| Crystal | Symmetry | Case | Functional | Remark | Result |
|---|---|---|---|---|---|
| K3B2TaNb2O12 | Amm2 | - | MACE-MPA-0 (machine-learned potential) | - | maximum zone-centre phonon frequency ω_max of the modelled cell 1276 cm⁻¹; enthalpy of mixing ΔH_mix from the P-62m end members K3B2Ta3O12 and K3B2Nb3O12 0.487 meV/atom |
| NbRu2Al(110) | P4/mmm | 4.3 Å slab | GGA-PBE | doubtful: it includes the strain energy of another functional's geometry | surface energy σ 2.15 J/m² |
| SrCd | Pm-3m | Zr substituting for Sr, 12.5% Zr | GGA-PBE | - | average DOS within approximately ±0.4 eV of the Fermi level 0.754 states/eV per atom |
| ordered AlP0.5As0.5(11-20) | P3m1 | 5.9 Å slab | HSE06 | - | computed bandgap energy 1.78 eV |
| ordered Sn0.5Si0.5O2 | Cmmm | Ga on the Sn site, +2% biaxial strain in the (001) plane ({001} in the parent tetragonal cell), 1/4 doping | r²SCAN | doubtful: it includes the strain energy of another functional's geometry | substitution energy E_sub 1.02 eV |
| TiSn3S4TeSe3 | R3m | - | PBE+rVV10L | doubtful: it includes the strain energy of another functional's geometry | enthalpy of mixing ΔH_mix from the R3m end members TiSn3S4Te4 and TiSn3S4Se4 -0.628 meV/atom |
| chalcopyrite MgSiN2 | I-42d | (110) surface, 8.2 Å film | GGA-PBEsol | - | surface energy σ 2.22 J/m² |
| Li3Ti8O16 | P-4m2 | neutral N interstitial, 27-atom cell | GGA-PBEsol | doubtful | average DOS within approximately ±0.4 eV of the Fermi level 0.243 states/eV per atom |
| ordered Hf0.5Ti0.5O2 | C2 | F on the O site (next to 1 Hf and 2 Ti), dopant: F, 25% | GGA-PBEsol | - | lattice parameter a 5.590 angstrom; cell parameter along the b axis 5.590 angstrom; unit-cell edge length c 5.810 angstrom; average distance from the dopant site to its 3 nearest neighbors 2.097 angstrom; relative change in volume per atom 4.524 % |
| AsPTe3 | C2/m | sheet, 3 layers | r²SCAN | - | ionisation energy 4.57 eV |
| Al3AsP2 | P3m1 | Te on the P site (site 1 of 2), 1 out of 18 | HSEsol | doubtful | total spin moment per cell 1 Bohr magnetons |
| GaBP2 | R3m | - | r²SCAN | - | computed largest eigenvalue gap in the neighborhood of the Fermi level 0.712 eV; computed HOMO-LUMO gap 0.712 eV |